- La2Cu2Sn in Immm: PET-OMat-S (machine-learned potential) (remark: without LO-TO splitting) maximum zone-center phonon frequency (no LO-TO splitting) 170 cm-1
- Pb₂HfZrO₆ in P1, No. 1, at 1.5 GPa: GGA-PBEsol minimum optical phonon frequency ω_min at the Γ point (imaginary modes negative) 23.29 cm-1
- MgCdPtO₄ in Imma, No. 74: SevenNet-l3i5 (machine-learned potential) volume per atom 12.7 Å³/atom
- Si in Ia3̄, No. 206, -1% equibiaxial strain in (111): LAK energy difference ΔE with respect to the unstrained lattice 2.617 meV per atom, mean in-plane stress σ∥ (positive = tensile) -2.216 GPa